Simulation summary

Q: What does MACE-MPA-0 (machine-learned potential) give for Pb6CdSTe6 in R3m?
A: The lowest ω_opt(Γ) (< 0 if imaginary) is 15.92 cm^-1.

Q: What does r2SCAN-L give for Nb4CN3 in P-3m1?
A: The E_f is -1.12 eV/atom.

Task: estimate the HISS+SOC result for monoclinic Ta4Ge3Sn in No. 6.
Answer: atomic volume 18.8 Å^3/atom

Q: What does r2SCAN+D3(BJ) give for P2Se in P21/m (-0.75% biaxial strain in the (001) plane)?
A: The unit-cell parameter a is 5.245 Å, the unit-cell parameter b is 3.351 Å, the lattice parameter c is 7.461 Å, the mass per unit volume is 3.749 g/cm^3, the average nearest-neighbour interatomic distance is 2.266 Å and the minimum distance from Se to its nearest neighbors is 2.308 Å.